Simulation summary

bulk ZrO2 (space group P21/c), etch reaction ZrO2(s) + 4 CH3OH(g) → Zr(OCH3)4(g) + 2 H2O(g)
functional: r2SCAN+rVV10
overall reaction energy per atom removed: 1.79 eV

CuCl(110), reaction Cu* + Cl* + DME(g) → Cu vacancy + CuCl(DME)(g) (DME = 1,2-dimethoxyethane) at a top Cu atom (originally bonded to 3 Cl), 1.60 nm² cell
functional: ωB97M-V//r2SCAN+rVV10
remark: not checked against measurements; the whole slab distorted, so it may not be the real surface
overall reaction energy per atom removed: 1.27 eV